First-principles data

DFT (r2SCAN) predicts that tetragonal K₂PtH₄ (I4/mmm, tetragonal) (-1.6% uniaxial strain along [100]) has a calculated smallest direct gap of 3.019 eV.

When LaCrO3 (orthorhombic perovskite, Pnma) is measured, the ordered moment is 2.5 μB (for Cr, neutron diffraction). PBE+U predicts that orthorhombic perovskite LaCrO₃ (spins alternating (110) planes) has a largest spin moment on one atom of 2.727 μB.

DFT (r2SCAN) gives orthorhombic LiCuFeO₂ (Pnma, orthorhombic) a net moment of 0.00 μB per atom.

PET-MAD-S 1.6+D3(BJ) (machine-learned potential) gives 3C-SiC (+2% biaxial strain in the (001) plane) an energy relative to the unstrained cell of 9.772 meV/atom and a mean in-plane stress, positive in tension of 7.486 GPa.

optB88-vdW predicts that rhombohedral ScLiH₂F₂ (R3m, rhombohedral) has an energy of formation of -2.14 eV per atom.

PW91 gives Ga3AlIn2N6 (P31m) (-3% uniaxial strain along [1-100]) a hole mass (harmonic mean over directions) of 0.383 m_e.

DFT-PBE gives tetragonal Ba₂TiTaO₆ (P4/mmm, tetragonal) (-1% biaxial strain in the (001) plane) a density of states within about 0.2 eV of the Fermi level of 0.236 states/eV per atom, an energy relative to the unstrained cell of 3.342 meV/atom and a mean in-plane stress, positive in tension of -3.672 GPa.

SevenNet-l3i5 (machine-learned potential) gives orthorhombic RuCoPtNi (Pmmm, orthorhombic) a bulk modulus of 214 GPa.